## surface obtained by adsorbing 0.5 HBr per nm² on the bare (111) face of bixbyite-structured Y2O3, surface unit cell of 1.94 nm²
r2SCAN+rVV10 results
remark: from a provisional projection
mean ICOHP in the starting surface of the oxygen–yttrium back bonds that remain intact, surface O subsequently bonded to 1 added H: -4.43 eV
final-state average ICOHP of the unbroken back bonds to Y of surface O atoms having 1 added H neighbors: -2.72 eV